First-principles data

Q: What does B3LYP-D4/C-PCM give for the Ga-As scission intermediate (GaAs model cluster: Ga(OH)2(H2O)-AsH2, etching species: OH⁻, solvent: water) (1 further explicit water, etchant at 1 mol/L, hydrolysis; at this point: with the bond broken and no new group other than water on the metal)?
A: The Ga–As_LG distance (LG: leaving group) is 4.306 Å.

Task: estimate the r2SCAN+rVV10//rev-vdW-DF2 result for a (102)-oriented orthorhombic Rh2Si surface (Pnma) (outer planes as cut: Rh/Rh/Rh/Rh at depths of 0.0/0.2/0.3/0.5 Å, axes: 5.5 × 3.9 × 7.4 Å) (remark: not checked against measurements).
Answer: E_surf (at mid-range chemical potentials) 3.01 J m-2

Q: What does r2SCAN+rVV10 give for the reaction Ge-H* + HfCl4 → Ge-Cl* + HfHCl3 (ligand's swap with surface hydrogen) on Ge(100)-(2×1) with H-Ge-Ge-H surface dimers (1.28 nm² cell) (remark: not checked against measurements)?
A: The E_ads before reaction (negative = bound) is -0.56 eV, the reaction energy ΔE, separated reactants → separated products is 1.34 eV, the E_rxn with the gaseous product still adsorbed, relative to the separated reactants is 0.54 eV and the desorption energy E_des (gaseous product) is 0.80 eV.

Task: estimate the PBEsol result for a 4-atom Nb cluster on bare TiN(100) (lowest form found, unreacted with the surface) (remark: the same calculation in r2SCAN+rVV10 missed its lab check; a much lower form may have been missed; the program warned about an electronic state).
Answer: binding energy per atom relative to free atoms (positive = bound) 6.21 eV